Calculated properties

Calculations on HfCoRhGa (F-43m) with DFT-r2SCAN yield a magnetic moment of 0.00 μB/atom. Calculations on FeVO4 (P-1) with r²SCAN+U+rVV10 yield a computed band gap of 2.48 eV. In the lab, FeVO4 (phase I, P-1) shows a band gap of 2.1 eV. Calculations on Na2CuAlP2 (Ibam) with DFT-HSE06 yield a computed band gap of 1.97 eV. With DFT-r2SCAN, we obtain for LaGaC (C2/m) a permittivity at 633 nm (ε1) of 0.88 and a permittivity at 633 nm (ε2) of 18. Calculations on HfN (P63/mmc) with DFT-r2SCAN yield an interband ε2 (3 eV) of 4.9 and an interband ε2 (5 eV) of 9.7. Calculations on GaSiO3 (P-31m) with DFT-r2SCAN yield a distance to the next valence band of 1.29 eV. With r²SCAN+rVV10, we obtain for In2ZrI4Cl2 (C2/m) a mean Bader basin volume (In) of 32.8 Å³, a mean Bader basin volume (Zr) of 13.2 Å³, a mean Bader basin volume (I) of 43.7 Å³ and a mean Bader basin volume (Cl) of 30.3 Å³. Calculations on Li3Tl3CaI8 (R-3m) with r²SCAN+rVV10 yield a mean Bader basin volume (Li) of 4.3 Å³, a mean Bader basin volume (Tl) of 33.1 Å³, a mean Bader basin volume (Ca) of 14.6 Å³ and a mean Bader basin volume (I) of 50.3 Å³. With DFT-r2SCAN, we obtain for NiPdIn4 (I4/mcm) a states at the Fermi level per eV per atom of its element (Ni 3d) of 0.53, a states at the Fermi level per eV per atom of its element (Pd 4d) of 0.23, a states at the Fermi level per eV per atom of its element (In 5s) of 0.10 and a states at the Fermi level per eV per atom of its element (In 5p) of 0.32. With DFT-r2SCAN, we obtain for YAcNpO6 (P-31c) a distance to the next valence band of its spin of 0.00 eV and a distance to the valence top of the other spin of 0.70 eV. With r²SCAN+U+rVV10, we obtain for NaMnInCl6 (P42nm) a nearest neighbours (In–Cl) of 2.53 Å, a nearest neighbours (Mn–Cl) of 2.54 Å and a nearest neighbours (Na–Cl) of 2.69 Å. Calculations on HfTa3V8 (P3m1) with DFT-r2SCAN yield a resistivity times mean free path along worst axis of 17.7 ×10⁻¹⁶ Ω m². With r²SCAN+rVV10, we obtain for BaBiS3 (P212121) a volume of 27.4 Å³/atom. Calculations on SrCoSb2 (P21/m) with r²SCAN+rVV10 yield a field gradient Vzz (Sr) of -1.37 ×10²¹ V/m², a field gradient's asymmetry (Sr) of 0.28, a quadrupole coupling size (Sr) of 10.1 MHz, a highest NQR line (Sr) of 1.67 MHz, a field gradient Vzz (Co) of 1.82 ×10²¹ V/m² and a field gradient's asymmetry (Co) of 0.41. With DFT-r2SCAN, we obtain for Ta4MnFe3 (P4/mmm) a colour CIELAB (L*) of 79, a colour CIELAB (a*) of 0.00, a colour CIELAB (b*) of 0.00 and a colour CIELAB (C*) of 0.00. Calculations on CuOF2 (C2/m) with r²SCAN+rVV10 yield an energy above hull of 63 meV/atom, a cohesive energy of 3.53 eV/atom and a density of 3.92 g/cm³. Calculations on V12W3Mo (P4/mmm) with DFT-r2SCAN yield a magnetisation of 0.22 T and a spin polarisation at Fermi level of -27 %. Calculations on AgPdO2 (P2/m) with DFT-r2SCAN yield a gap slope with pressure of -15.2 meV/GPa, a computed gap slope with log volume of 2.00 eV, a computed least direct gap slope with log volume of 0.72 eV and a hydrostatic bulk modulus of 132 GPa. Calculations on YAuSnS3 (Pnma) with r²SCAN shifted to the HSE06 gap yield a computed onset above band gap of 0.92 eV, an onset of direct absorption at 10 per μm of 2.06 eV, a direct absorption at 589 nm of 12 per μm and an efficiency of an ideal solar cell 0.5 μm thick by direct absorption of 10.5 %. With DFT-r2SCAN, we obtain for Cu2Al (Cmcm) a quadrupole coupling size (Al) of 1.46 MHz and a highest NQR line (Al) of 0.432 MHz. With DFT-r2SCAN, we obtain for Co5Ge7 (I4mm) a nearest neighbours (Co–Ge) of 2.27 Å. Calculations on La3RhIn3Si2 (P-62m) with DFT-r2SCAN yield a permittivity at 633 nm (ε1) of 7.0 and a permittivity at 633 nm (ε2) of 27. With DFT-r2SCAN, we obtain for La2Ir4GaAs3 (P-4m2) an elastic constant (C11) of 220 GPa, an elastic constant (C12) of 130 GPa, an elastic constant (C13) of 132 GPa, an elastic constant (C33) of 242 GPa, an elastic constant (C44) of 73.7 GPa and an elastic constant (C66) of 60.0 GPa. Calculations on TiNi4Rh (F-43m) with DFT-r2SCAN yield a mean Bader charge (Ti) of 1.57 e, a mean Bader charge (Ni) of -0.25 e and a mean Bader charge (Rh) of -0.56 e.